Simulation summary

NH₃* → NH₂* + H*, Ir(111), 2.5 Me-amd nm⁻² precoverage, 1.61 nm² cell, Me-amd: N,N'-dimethylacetamidinate | harmonic transition-state theory on optB88-vdW//rev-vdW-DF2 (remark: the same calculation in rev-vdW-DF2 missed its lab check on clean surfaces' barriers; any barrier to entering the layer is left out) | log10 of the reactive sticking probability at 300 °C, assuming no blocking by the layer: -4.5
dissociation of adsorbed CH₃CH₂OH to adsorbed CH₃CH₂O and H on Mo(110) with 2.3 preadsorbed acetylacetonate ligands per nm², 1.75 nm² cell, acac: acetylacetonate | harmonic transition-state theory on r2SCAN+rVV10//rev-vdW-DF2 (remark: the same calculation in rev-vdW-DF2 missed its lab check on clean surfaces' barriers; the layer has a lower arrangement that the search missed; the barrier may be too high, as the path starts above the reactants' lowest state; any barrier to entering the layer is left out) | log10 of the reactive sticking probability at 300 °C, assuming no blocking by the layer: 0.0
the reaction CH3CH(CH3)OH* → CH3CH(CH3)O* + H* on Ru(0001) precovered with 9.8 O per nm², 1.02 nm² cell | harmonic transition-state theory on rev-vdW-DF2 (remark: this method missed its lab check on clean surfaces' barriers; any barrier to entering the layer is left out; may be too fast, as any rise to the separated fragments isn't counted) | log10 of the reactive sticking probability at 300 °C, assuming no blocking by the layer: -3.2